DFT results

Within DFT-r2SCAN, a substitutional tin impurity at the gallium site in MoMnFeGa [F4̄3m, No. 216] (1 in every 8 substituted) is found to have a substitution energy E_sub of 1.31 eV.

A substitutional indium impurity at the aluminum site (site 1 of 3) in MgAl₆HfN₈ [C2/m, No. 12] (1 in every 12 substituted) was studied in DFT-r2SCAN (remark: doubtful), where its substitution energy E_sub equals 4.69 eV.

Within SevenNet-0 (machine-learned potential), a substitutional palladium impurity at the ruthenium site in RuCo₂NiAl₄ [P4/mmm, No. 123] (1 in every 4 substituted) is found to have a substitution energy E_sub of -0.07 eV.

Within DFT-r2SCAN, a substitutional lead impurity at the antimony site (site 2 of 2) in Ba₃Sb₂O [Pbam, No. 55] (1 in every 16 substituted) (remark: doubtful) is found to have a substitution energy E_sub of 1.31 eV.

A substitutional phosphorus impurity at the carbon site (site 2 of 8) in Hf₃Ta₄NbC₈ [Cm, No. 8] (1 in every 24 substituted) was studied in DFT (LDA) (remark: doubtful: it includes the strain energy of another functional's geometry), where its substitution energy E_sub equals 1.18 eV.

Na substituting for Al (site 1 of 2) in CaAl2O4 [P21/m] (1 in 8) was studied in MACE-MPA-0 (machine-learned potential), where its substitution energy E_sub equals 7.31 eV.

Within DFT-r2SCAN, a substitutional yttrium impurity at the hafnium site in scheelite-type hafnium germanate (1 in every 4 substituted) (remark: doubtful) is found to have a substitution energy E_sub of 2.56 eV.

A substitutional selenium impurity at the sulfur site in CsYbS₂ [P6₃/mmc, No. 194] (1 in every 16 substituted) was studied in DFT-HSE06, where its substitution energy E_sub equals 0.14 eV.

Within r²SCAN+rVV10, a substitutional bismuth impurity at the manganese site in hexagonal MnCoGe [P6₃/mmc, No. 194] (1 in every 12 substituted) is found to have a substitution energy E_sub of 3.99 eV.

A substitutional chlorine impurity at the tellurium site (site 2 of 3) in a sheet of Ta₂Te₃ (1 in every 18 substituted) was studied in DFT-HSE06, where its substitution energy E_sub equals -0.92 eV.

Within r²SCAN+SOC, a substitutional calcium impurity at the yttrium site (next to 3 As and 3 Bi) in Y₆As₂SbBi₃ [P1̄, No. 2] (1 in every 18 substituted) (remark: doubtful: it includes the strain energy of another functional's geometry) is found to have a substitution energy E_sub of 0.55 eV.

Within DFT-PBEsol, S substituting for P in BaSrPd2P2 [P-3m1] (1 in 8) is found to have a substitution energy E_sub of -0.97 eV.

Zn substituting for In (site 2 of 2) in In3Ga5Sb8 [P-4m2] (1 in 6) was studied in DFT-PBEsol (remark: doubtful), where its substitution energy E_sub equals 0.11 eV.

A substitutional aluminum impurity at the nickel site (13-fold site) in Fe₃Co₄Pt₃Ni₂ [Pm, No. 6] (1 in every 6 substituted) was studied in optPBE-vdW (remark: doubtful: it includes the strain energy of another functional's geometry), where its substitution energy E_sub equals -1.44 eV.

Within DFT-PBEsol, a substitutional fluorine impurity at the carbon site in HfRu₃C [Pm3̄m, No. 221] (1 in every 8 substituted) is found to have a substitution energy E_sub of 3.79 eV.

Mn substituting for Co (next to 3 Ga and 6 Zr) in Zr3Co2Ga4 [P-6] (1 in 6) was studied in PET-OMat-S (machine-learned potential), where its substitution energy E_sub equals 0.74 eV.